the Ba-In compound BaIn2 in Imma, no. 74 was studied in r2SCAN+rVV10, where its elongation ratio of the Wulff shape equals 1.24, its Wulff shape flatness equals 1.025, its dominant facet family's share of the equilibrium crystal shape (ECS) area equals 40 %, its surface energy weighted by Wulff facet area fractions equals 0.71 J m-2, its E_form (5 nm NP) equals -0.482 eV atom⁻¹ and its degree of sphericity of the equilibrium crystal habit equals 0.93.
the Pd-Al compound Pd5Al3 in Pbam, no. 55 was studied in DFT (r2SCAN), where its elongation ratio of the Wulff shape equals 1.04, its Wulff shape flatness equals 1.021, its dominant facet family's share of the equilibrium crystal shape (ECS) area equals 28 %, its surface energy weighted by Wulff facet area fractions equals 1.61 J m-2, its E_form (5 nm NP) equals -0.671 eV atom⁻¹ and its degree of sphericity of the equilibrium crystal habit equals 0.95.
Fe2Sn13 in P-1 was studied in DFT (r2SCAN), where its elongation ratio of the Wulff shape equals 1.08, its Wulff shape flatness equals 1.142, its dominant facet family's share of the equilibrium crystal shape (ECS) area equals 19 %, its surface energy weighted by Wulff facet area fractions equals 0.48 J m-2, its E_form (5 nm NP) equals 0.305 eV atom⁻¹ and its degree of sphericity of the equilibrium crystal habit equals 0.94.
Within DFT (r2SCAN), the Hf-Pt-Al compound Hf6PtAl2 in P-62m, no. 189 is found to have an elongation ratio of the Wulff shape of 1, a Wulff shape flatness of 1.03, a dominant facet family's share of the equilibrium crystal shape (ECS) area of 47.9 %, a surface energy weighted by Wulff facet area fractions of 2.02 J m-2, an E_form (5 nm NP) of -0.203 eV atom⁻¹ and a degree of sphericity of the equilibrium crystal habit of 0.96.